Computed values

wurtzite cadmium(II) selenide, +3% axial strain in the [0001] direction | DFT-PBE | E(ε) − E(0): 4.825 meV atom⁻¹ | longitudinal stress in uniaxial tension (+) or compression (−): 1.739 GPa
AgAsClIn (R3m) | MACE-MPA-0 (machine-learned potential) | volume: 29 Å³/atom
Ge4MoV (P21/m), -2% axial strain in the [100] direction | SevenNet-0 (machine-learned potential) | E(ε) − E(0): 1.507 meV atom⁻¹ | longitudinal stress in uniaxial tension (+) or compression (−): -1.500 GPa
AsB2Sb (P3m1) | WC | volume: 16 Å³/atom
FeSeTe3Ti2 (Cm) | PET-OMat-S (machine-learned potential) | lowest zone-centre optic mode frequency (negative when imaginary): 67.18 cm-1
O6SnSr2Ta (P4/mmm) | DFT-PBEsol | volume: 14 Å³/atom
CuAu-ordered InGaSb2 (P-4m2), -2% biaxial strain in the (001) plane | PET-OMAD-S+D3(BJ) (machine-learned potential) | lowest zone-centre optic mode frequency (negative when imaginary): 34.58 cm-1
Ti2AuCuSi4 (P-4m2), at 5 GPa | DFT-PBEsol | average DOS within approximately ±0.2 eV of the Fermi level: 0.448 states/eV per atom
Ag4Pt (Immm) | DFT-PBEsol | density: 12.84 g/cm^3 | mean distance to the closest neighbouring atom: 2.813 Å | lattice parameter a: 2.831 Å | lattice constant b: 4.036 Å | c: 14.19 Å | average nearest-neighbor distance at the 12-coordinate Ag site: 2.843 Å
hexagonal-diamond germanium (P63/mmc), biaxially strained by +2.4% in the (0001) plane, cell otherwise fixed | DFT-PBE | lowest zone-centre optic mode frequency (negative when imaginary): 53.32 cm-1
Cd4SSeTe2 (P3m1), +1.5% (0001) biaxial strain | MACE-MPA-0 (machine-learned potential) | volume: 33 Å³/atom
HfN2Zr (P4/mmm), +1% (001) biaxial strain | DFT-PBEsol | strain component in the direction normal to (001): -0.314 %